Within r2SCAN + T-matrix and Boltzmann transport, a F-on-P substitution (FP) in c-BP (defect charge -1, spin moment 1 μB, off-site F configuration, scattering by free carriers excluded) (remark: this method missed its lab check on dopants that give free carriers; leaves out scattering by the defect's spin or reorientation) is found to have a defect density required to reduce the lattice thermal conductivity by 10% at 300 K of 1.9e+18 per cm³ and a defect density required to reduce the lattice thermal conductivity by 50% at 300 K of 3.4e+19 per cm³.